Simulation summary

[r²SCAN] Ce2Ru2In [P4/mbm], no spin: D_calc = 9.43 g/cc, crystal binding energy relative to isolated atoms = 5.01 eV atom⁻¹, N(EF) = 0.82 per eV per atom
[r²SCAN] BeBO2F [Pna21]: D_calc = 2.79 g/cc, E_hull (compound itself excluded from the hull) = 43 meV per atom, crystal binding energy relative to isolated atoms = 6.22 eV atom⁻¹
[r²SCAN+rVV10] Cs4NbSbCl12 [P4/mmm]: D_calc = 3.55 g/cc, E_hull (compound itself excluded from the hull) = -11 meV per atom, crystal binding energy relative to isolated atoms = 3.47 eV atom⁻¹
[r²SCAN] KIrTe2 [R-3m]: D_calc = 7.17 g/cc, crystal binding energy relative to isolated atoms = 3.76 eV atom⁻¹